First-principles data

reaction SiH3CH3* → CH3* + SiH3* on Si-terminated CoSi2(111) precovered with 3.6 CO per nm², supercell area of 1.12 nm²
functional: harmonic transition-state theory on RPBE//rev-vdW-DF2
remark: the reactant is unbound in this method, so this means little
200 °C forward rate constant, log10(k/s⁻¹): -11.0
300 °C forward rate constant, log10(k/s⁻¹): -7.1
400 °C forward rate constant, log10(k/s⁻¹): -4.4

am-In2O3, O atom (of a hydroxyl; neighbours In at 2.10 Å (which has 5 O), In at 2.27 Å (6 O); H at 0.981 Å; 0.98 Å from the defect) at interstitial H (charge +1; as a hydroxyl; nearest metals In at 2.6 Å, In at 2.6 Å, In at 2.6 Å, In at 2.7 Å and In at 2.8 Å)
functional: HSE06 on r²SCAN geometries
remark: such values missed their lab check; a learned potential made the glass
C_Q(¹⁷O): -5.44 MHz
EFG tensor asymmetry: 0.52

the reaction SiCl4* → SiCl3* + Cl* on Ni-terminated δ-Ni2Si(100) (axes b < a < c) precovered with 7.6 O per nm², 1.05 nm² cell
functional: optB88-vdW//rev-vdW-DF2
remark: the same calculation in rev-vdW-DF2 missed its lab check on clean surfaces' barriers; the layer has a lower arrangement that the search missed; the surface itself rearranges; counts from the reactant's rearranged layer; may include a further rebuilding of the surface; any barrier to entering the layer is left out
TS energy vs. gas-phase reactant: -0.08 eV

monoclinic Ga2O3, oxygen self-interstitial neighboring hydrogen at an interstitial site, net magnetization 1 μB (q = +2), 0 μB (q = +1)
functional: HISS
remark: the pair isn't bound at some charges
offset ΔQ of the potential energy curve minima for charge states +2 and +1: 3.08 amu^½ Å
max. atomic displacement, +2/+1: 0.28 Å

interstitial H near the interface of SiO2 on the polar faces of Al0.25Ga0.75N, 4.8 Å into the Al0.25Ga0.75N from interface 2, the N face, (000-1), of Al0.25Ga0.75N against SiO2, bonded to 1 N at charge +1, bonded to 3 Al at charge -1
functional: TASK
remark: one site in one model; shallow levels aren't counted
stable charge state at the VBM of Al0.25Ga0.75N: 1 e
q (E_F at Al0.25Ga0.75N CBM): -1 e

the reaction HCOOH* → HCOO* + H* on Ru(10-15) precovered with 1.2 chd per nm², 1.69 nm² cell, chd: 1,3-cyclohexadiene
functional: RPBE//rev-vdW-DF2
remark: not checked against measurements
energy change of the surface reaction, each species adsorbed on its own: -1.34 eV

tetragonal CuAl2 (I4/mcm, no. 140), rhenium incorporated on the copper sublattice
functional: optB86b-vdW on r²SCAN geometries
remark: not checked against measurements
solution energy of Re relative to bulk Re and bulk Cu: 0.54 eV

Ge(100)-(2×1) with one OH and one H per dimer, all OH on the same side of the dimer row, reaction O-H* + SiH2Cl2 → O-SiH2Cl* + HCl (first ligand exchange), 1.28 nm² supercell
functional: transition-state theory on ωB97M-V//r²SCAN+rVV10 with a CCSD(T) cluster correction
remark: r2SCAN+rVV10 missed its lab check on barriers
base-10 logarithm of the per-site rate (s⁻¹, per free site) of barrier crossing from the gas at 1 Torr and 100 °C: 3.5
base-10 logarithm of the per-site rate (s⁻¹, per free site) of barrier crossing from the gas at 1 Torr and 200 °C: 2.8
base-10 logarithm of the per-site rate (s⁻¹, per free site) of barrier crossing from the gas at 1 Torr and 300 °C: 2.5
base-10 logarithm of the per-site rate (s⁻¹, per free site) of barrier crossing from the gas at 1 Torr and 400 °C: 2.2
log10 of the surface reaction rate constant in s⁻¹, starting from the adsorbed state, at 100 °C: 10.1
log10 of the surface reaction rate constant in s⁻¹, starting from the adsorbed state, at 200 °C: 10.6

bond-breaking attack by aqueous HF, with H3O⁺ present, on the Ti–O bond of the Ti-silicate model cluster Ti(OH)3–OSi(OH)3, pathway with the new ligand coordinating to the metal first, 3 additional explicit waters, preformed etchant complex at 1 mol/L
functional: r²SCAN-D4/SMD//B3LYP-D4
remark: this method missed its lab check; includes the metal's uptake of water; the metal may hold too few waters; forms with a further bridge, which can be much lower, were left out
relative Gibbs energy of the pre-reactive complex (25 °C, separated reactants as zero): -24.6 kJ/mol
G(first intermediate) − G(separated reactants) at 25 °C (intermediate with the bond intact and a new non-water group on the metal): -62.3 kJ/mol
relative Gibbs energy ΔG of INT2 (bond uncleaved, incoming non-water group bound to the metal, 25 °C, separated reactants as zero): -30.3 kJ/mol
free energy of the third transition state (Ti-O bond breaking) with respect to the isolated reactants at 25 °C: -17.8 kJ/mol
G(product complex) − G(separated reactants) at 25 °C: -27.7 kJ/mol

amorphous SiO2 with free OH at a surface density of 1.4 groups/nm², one impact of a neutral 25 eV O atom, incident along the normal, aimed at a point 0.1 Å from the highest Si atom, on a line that passes 1.28 Å from O at the top and 1.96 Å from H 0.1 Å above the top, slab at 0 K, at the moment of the greatest force on the projectile
functional: r²SCAN+rVV10 on r²SCAN geometries
remark: not checked against measurements; one trajectory, not a mean; a learned potential made the glass
potential energy change ΔE_pot from the resting slab and far-off projectile: 16.70 eV

initially bare rutile GeO2(110), after adsorbing 3.7 HCl per nm², 1.07 nm² cell
functional: RPBE//r²SCAN+rVV10
remark: sensitive to the slab's thickness
E_vac(modified) − E_vac(unmodified), each relative to the potential deep in the slab: -0.17 eV

monoclinic HfO2 (P2_1/c, no. 14), hydrogen at an interstitial site neighboring tin incorporated on the hafnium sublattice, spin-polarized, total moment 0 μB at charge state -1 and 1 μB at charge state -2, not the lowest-energy structure but a metastable one at charge state -2
functional: r2SCAN
remark: one charge is never the lowest (negative U); the pair isn't bound at some charges; from an extrapolated curve; such barriers missed their lab check, and real ones can be far lower
electron capture barrier from Marcus theory (initial charge state -1): 0.17 eV